r2SCAN+rVV10 run on lucabindiite (As4ClKO6), (0001) surface plane finished: electron affinity (semilocal DFT) = 2.64 eV, semilocal ionization energy = 6.59 eV
r2SCAN+rVV10 run on leiteite (zinc metaarsenite), (001) surface plane finished: electron affinity (semilocal DFT) = 2.21 eV, semilocal ionization energy = 6.17 eV
r2SCAN+rVV10 run on chalcopyrite-type zinc silicon diphosphide, (110) surface plane finished: electron affinity (semilocal DFT) = 4.14 eV, semilocal ionization energy = 5.64 eV
r2SCAN+rVV10 run on CuGaI4 in I-4, (100) surface plane finished: electron affinity (semilocal DFT) = 3.95 eV, semilocal ionization energy = 5.85 eV
r2SCAN+rVV10 run on P2S5SeZn2 in P-1, (001) surface plane finished: electron affinity (semilocal DFT) = 3.64 eV, semilocal ionization energy = 6.10 eV
r2SCAN+rVV10 run on MgO5Sn2 in Cmcm, (110) surface plane finished: electron affinity (semilocal DFT) = 4.46 eV, semilocal ionization energy = 7.08 eV
r2SCAN+rVV10 run on Ga2S2Te in I41md, (110) surface plane finished: electron affinity (semilocal DFT) = 3.38 eV, semilocal ionization energy = 5.77 eV
r2SCAN+rVV10 run on CuAlSiTe4 in I-4, (100) surface finished: electron affinity (semilocal DFT) = 4.78 eV, semilocal ionization energy = 5.79 eV
r2SCAN+rVV10 run on α-ZrNCl in Pmmn, (001) surface finished: electron affinity (semilocal DFT) = 4.52 eV, semilocal ionization energy = 6.73 eV